Calculated properties

Compound & Space group & Case & Method & Remark & Surface energy σ [J m-2] \\
\hline
FeSi2P3 & No. 44 & (001) slab & PBEsol & - & 0.68 \\
PdTe7O15 & No. 1 & (10-1) slab & r²SCAN+rVV10 & - & 0.60 \\
MgNiTi4N6 & No. 11 & (10-3) slab & r2SCAN & - & 1.40 \\
CoMn2Br6 & No. 58 & (100) slab & r²SCAN+rVV10 & - & 0.08 \\
LaWO3 & No. 62 & (111) slab & r2SCAN & may be polar & 1.31 \\
As2Se3 & No. 12 & (100) slab & r²SCAN+D4 & - & 0.19 \\
pyrite-type RuSe2 & - & (100) slab & r²SCAN+rVV10 & - & 1.32 \\
YCoSi2 & R-3m & (10-17) surface, no spin & r2SCAN & - & 1.62 \\
SrYMgZr2N5 & P3m1 & (01-12) surface & r2SCAN & may be polar & 1.26 \\
K4CdAsP & No. 11 & (001) slab & r2SCAN & - & 0.18 \\
MnP-type IrSi & - & (011) slab & r2SCAN & - & 1.67 \\
B14Se5 & No. 8 & (010) slab & r²SCAN+rVV10 & - & 1.66 \\